Simulation summary

| formula | space group | system | method | result |
|---|---|---|---|---|
| Ta₂Ti₂Zn(100) surface | Fmmm | 3.5 Å thick | r²SCAN | mean nearest-neighbour (NN) spacing 2.645 Å; vertical distance between the film's topmost and bottommost nuclei 1.966 Å; shortest interatomic contact 2.452 Å |
| AlAs₃In₅Sb₃(010) surface | Amm2 | 8.6 Å thick | GGA-PBEsol | mean nearest-neighbour (NN) spacing 2.759 Å; vertical distance between the film's topmost and bottommost nuclei 6.182 Å; shortest interatomic contact 2.671 Å |
| TlTaSe3 | Pnma | (010) surface, 7.2 Å film | HSE06 | mean nearest-neighbour (NN) spacing 2.516 Å; vertical distance between the film's topmost and bottommost nuclei 6.920 Å; shortest interatomic contact 2.342 Å |
| ordered PbS₀.₅Se₀.₅(100) surface | P4/nmm | 13.0 Å thick | HSE06 | mean nearest-neighbour (NN) spacing 2.811 Å; vertical distance between the film's topmost and bottommost nuclei 11.00 Å; shortest interatomic contact 2.730 Å |
| ordered Ga₀.₅Al₀.₅N(100) surface | Pca2₁ | 10.9 Å thick | r²SCAN | mean nearest-neighbour (NN) spacing 1.850 Å; vertical distance between the film's topmost and bottommost nuclei 9.022 Å; shortest interatomic contact 1.761 Å |
| NbNiSi₂Zr(001) surface | C2/m | 8.2 Å thick | r²SCAN | mean nearest-neighbour (NN) spacing 2.425 Å; vertical distance between the film's topmost and bottommost nuclei 6.257 Å; shortest interatomic contact 2.237 Å |
| N₆ScZr₅(010) surface | C2/m | 14.5 Å thick | r²SCAN | mean nearest-neighbour (NN) spacing 2.224 Å; vertical distance between the film's topmost and bottommost nuclei 12.73 Å; shortest interatomic contact 2.150 Å |
| HfSbY | - | slab model of the (100) surface, thickness ≈ 8 Å, indices referred to the ordered cell, Sc substituted for the outermost Y | GGA-PBEsol | mean nearest-neighbour (NN) spacing 2.966 Å; thickness between the outermost atoms 6.600 Å; first-neighbor distance from a substitutional site to the film's host atoms 2.892 Å |
| Ga5As2Sb3 | I-4m2 | (100) surface, 4.2 Å film | HSE06 | mean nearest-neighbour (NN) spacing 2.511 Å; vertical distance between the film's topmost and bottommost nuclei 3.514 Å; shortest interatomic contact 2.394 Å |
| ε-FeSi | P213 | (001) surface, 6.6 Å film | r²SCAN | mean nearest-neighbour (NN) spacing 2.305 Å; vertical distance between the film's topmost and bottommost nuclei 5.412 Å; shortest interatomic contact 2.269 Å |
| Au₂Y₃Zn | - | slab model of the (110) surface, thickness ≈ 13 Å, Cu substituted for the outermost Au | GGA-PBEsol | mean nearest-neighbour (NN) spacing 2.922 Å; thickness between the outermost atoms 10.01 Å; first-neighbor distance from a substitutional site to the film's host atoms 2.830 Å |
| Rb2CaZn2S4 | C2/m | (010) surface, 4.0 Å film | HSE06 | mean nearest-neighbour (NN) spacing 2.491 Å; vertical distance between the film's topmost and bottommost nuclei 4.028 Å; shortest interatomic contact 2.181 Å |